r2SCAN molecular dynamics predicts that the recoil ejection of Ge from the surface of Si0.5Ge0.5(100)-p(2×2) (clean, buckled dimers) (kick along the outward normal to the Ge atom, which has 1 Ge-Ge and 2 Ge-Si bonds to the surface and lies 0.01 Å below the highest atom, 1.22 nm² cell at 0 K) (remark: not checked against measurements; from the kinematics of one elastic head-on hit from behind, so not a sputtering threshold) has a minimum He ion energy needed to transfer the threshold recoil energy of 38.3 eV, a minimum Ne ion energy needed to transfer the threshold recoil energy of 11.1 eV, a minimum Ar ion energy needed to transfer the threshold recoil energy of 8.27 eV, a minimum Kr ion energy needed to transfer the threshold recoil energy of 7.61 eV, a minimum Xe ion energy needed to transfer the threshold recoil energy of 8.26 eV and a minimum incident electron energy to transfer the threshold recoil energy of 208 keV.
r²SCAN gives Ca and Hf co-doped wurtzite GaN (8.33% and 8.33% of cation sites, respectively) ((0001) film, biaxial strain ε = 0%, one quasi-random cation arrangement in a Ga40Ca4Hf4N48 cell) (remark: not checked against measurements) a lattice constant a of 3.270 angstrom and a lattice constant c of 5.236 angstrom.
transition-state theory on r2SCAN+rVV10 gives bis(cyclopentadienyl)cobalt adsorbed on a full inhibitor layer of acetic acid (bound by AcOH → C2H3O2* + ½ H2; 6.7 per nm²), less one molecule per cell, on bare Cu(111) surface (1.48 nm² periodic slab model) (remark: not checked against measurements; with estimated vibrations) an Arrhenius activation energy Ea,des for desorption of the intact molecule, T = 250 °C of 0.69 eV, a log10 of the pre-exponential for desorption of the adsorbed molecule without reaction, in s⁻¹, at 250 °C of 16.5, a log10 of the first-order rate constant for molecular desorption in s⁻¹ at 150 °C of 8.2, a log10 of the first-order rate constant for molecular desorption in s⁻¹ at 250 °C of 9.8 and a log10 of the first-order rate constant for molecular desorption in s⁻¹ at 350 °C of 10.8.
B2GP-PLYP-D3(BJ)//ωB97X-D3(BJ) gives the gas-phase dissociative ionization e⁻ + B(vinyl)3 → B(vinyl)2 + C2H3⁺ + 2 e⁻ (remark: not checked against measurements; spin-contaminated) an Eth (thermochemical, 0 K) of 13.23 eV.
RPBE + defect scattering theory predicts that Ta incorporated on the Cu sublattice (TaCu) in Al2Cu [I4/mcm] (remark: not checked against measurements) has a Δρ0,avg/c in the dilute limit of 17.4 μΩ cm per at.%.
r²SCAN predicts that a suspended (11-20)-oriented film, 0.95 nm in thickness, of Ru [P63/mmc] (thickness of 7 atomic planes) (remark: magnetic here, unlike the bulk, perhaps spuriously; functionals differ widely on its moments) has a largest local magnetic moment on any atom of 1.05 μ_B, a minimum atomic magnetic moment m_min (negative when opposite to the largest moment) of -0.02 μ_B and a sum of local magnetic moments per 14-atom cell of 4.36 μ_B.
CCSD(T)//ωB97X-D3(BJ) predicts that dissociative ionization of gaseous SbF2Cl into SbF2 + Cl⁺ + 2 e⁻ by electron impact (remark: not checked against measurements) has an Eth (thermochemical, 0 K) of 16.52 eV.
optB88-vdW on rev-vdW-DF2 geometries predicts that an ordered monolayer of the phosphonic acid C6H6F9O3P (R-PO(OH)2 → RPO3H* + H*, R = 1H,1H,2H,2H-perfluorohexyl, H* on a surface anion) on adsorbate-free α-Al2O3(0001) (2.56 molecules/nm², 1 per cell) (remark: this kind of calculation missed its lab check; such changes were mostly too negative; protons moved, so the layer isn't quite the equation's product; includes a rearrangement of the surface) has a ΔΦ (vacuum level shift, no band bending) of 0.48 eV.
PBEsol at r2SCAN's lattice gives Si on Hf's site next to interstitial H in monoclinic HfO2 [P21/c] (charge -1, C1 symmetry, local vibrational mode: the highest of 6, mainly a stretch of Si-H) a mode frequency (harmonic) of 2604 cm^-1.
B2GP-PLYP-D3(BJ)//ωB97X-D3(BJ) gives the gas-phase dissociative electron attachment e⁻ + PdCpF → PdCp⁻ (rearranged) + F (remark: not checked against measurements; a ground state's spin is unsure) an Eth (thermochemical, 0 K) of 2.19 eV.
r2SCAN + T-matrix and Boltzmann transport predicts that O in an interstitial position (O_i) in beta-Si3N4 [P63/m] (charge state 0, defect concentration 1×10²⁰ cm⁻³, orientational average) (remark: this method missed its lab check; this method makes the pure crystal's conductivity far too high; a defect's relative effect may be much too large) has a loss of lattice thermal conductivity (LTC) at 300 K of 34 %.
scalar-relativistic ωB97M-V predicts that an isolated pair of neutral Ga and Zr atoms (lowest electronic state found, spin-unrestricted) (remark: unlike r2SCAN's) has a Nα − Nβ at R = 0.3 Å of 1 and a Nα − Nβ at R = 2 Å of 1.
ωB97M-V//ωB97X-D3(BJ) predicts that the gas-phase dissociation SiF2Cl⁺ → SiFCl + F⁺ (remark: not checked against measurements) has an energy of dissociation at 0 K of 13.37 eV.
r2SCAN+rVV10 predicts that the reaction Ru(tmm)(CO)3 → C7H5O3Ru* + H* (by C-H scission, and then H2O leaves to the gas, taking the surface's OH with it; Ru(tmm)(CO)3 = tricarbonyl(trimethylenemethane)ruthenium) on native cobalt oxide, modelled as wurtzite CoO(0001) with 5.7 bridging OH/nm² (1.40 nm² periodic slab model) has a QTAIM charge of the reacting Co atom at the transition state of 1.23 e, a QTAIM charge of the reacting O atom at the transition state of -1.23 e, a QTAIM charge of the reacting C atom at the transition state of -0.54 e and a QTAIM charge of the reacting H atom at the transition state of 0.47 e.
harmonic transition-state theory on optB88-vdW//rev-vdW-DF2 predicts that the conversion of adsorbed MoO(NH3)Cl3 to adsorbed MoO(HCl)(NH2)Cl2 on Mo/N-terminated β-Mo2N(001) (remark: the same calculation in rev-vdW-DF2 missed its lab check on barriers) has a log10(kf/s⁻¹) at 200 °C of -1.0, a log10(kf/s⁻¹) at 300 °C of 1.3, a log10(kf/s⁻¹) at 400 °C of 2.9 and a log10 of the reverse rate constant in s⁻¹ at 300 °C of 9.5.
scalar-relativistic ωB97M-V gives an isolated pair of neutral Mn and Te atoms (lowest electronic state found, spin-unrestricted) (remark: unlike r2SCAN's) a Nα − Nβ at R = 0.35 Å of 3 and a Nα − Nβ at R = 1 Å of 1.
PBEsol + defect scattering theory predicts that off-center O on Si's site in Ta2Si [I4/mcm] (remark: not checked against measurements; spin-orbit coupling would change it) has a Δρ0,avg/c in the dilute limit of 33.2 μΩ cm per at.%.
rev-vdW-DF2 predicts that the decomposition of adsorbed SiI3OC(CH3)(CHC(CH3)(O)) to adsorbed acetylacetonate and adsorbed SiI3 on the silicon-terminated (011) face of RhSi in the MnP structure (indexed with b < a < c) (acac: acetylacetonate) (remark: this method missed its lab check; a lower, chelated state may have been missed; only an estimate, as no saddle converged; a reactant or product has no intact minimum; further bonds break past the saddle) has an activation barrier relative to the adsorbed reactant of 0.65 eV.
LDA predicts that wurtzite AlN with 41.7% Y on the cation sublattice (cell and ions relaxed to zero stress, single Al28Y20N48 SQS cell) (remark: not checked against measurements) has a lattice constant a of 3.391 angstrom and a lattice constant c of 5.136 angstrom.
r2SCAN ΔSCF on r2SCAN+rVV10 geometries predicts that a surface Zr atom (bonded to 6 O, and to F of the adsorbate; 1.4 Å below the adsorbate-free surface's top heavy atom; one of 2 alike) beside reacted F2 (split into 2 × F (on Zr)) on hydroxylated monoclinic ZrO2(-111), with 4.5 bridging OH per nm² (coverage 0.75 per nm²) (remark: its lab check passed, but had no case like this; other products may be lower; less sure for a transition metal in a compound) has a binding energy offset of the zirconium 3d5/2 photoemission peak from the substrate's own peak of 0.20 eV, a Zr 3d5/2 XPS shift due to initial-state effects, measured from the substrate's own peak of -0.02 eV and a final-state contribution to the Zr 3d5/2 core-level shift relative to the substrate peak of 0.22 eV.
HSE gives one F atom replacing one O atom in amorphous In-Zn oxide (In:Zn atomic ratio 5:1) (EF − E_CBM = 0, vs. ½F2 and ½O2) (remark: a learned potential made the glass; not checked against measurements; some sites trap no further electrons; some of its traps are shallow in r2SCAN, and may ionise in a larger cell) a formation energy standard deviation among defect sites, charge -1 of 0.63 eV.
r2SCAN on r2SCAN+rVV10 geometries predicts that a surface W atom (bonded to 10 W, and to C of the adsorbate; level with the adsorbate-free surface's top heavy atom) beside intact adsorbed imidazole on bare W(110) (coverage 0.88 per nm²) has a ground-state Bader charge of W of 0.23 e and a q_Bader(W) with the core hole (hole charge included) of -0.35 e.
B3LYP-D4/C-PCM predicts that the third transition state in the aqueous cleavage of the Si-N bond of Si(NH2)(OH)2-NH2 (a cluster model of silicon nitride) by acid hydrolysis with H3O⁺ (3 further explicit waters, etchant at 1 mol/L, associative path; at this point: 2 H transfers) has a silicon–nitrogen separation along the bond to the leaving group of 2.001 angstrom and a magnitude of the imaginary wavenumber of 454 cm^-1.
ωB97M(2)//PBE0-D3(BJ) gives the gas-phase reaction WO2F2 → WO2F + F a BDE at 298 K of 579.2 kJ mol⁻¹.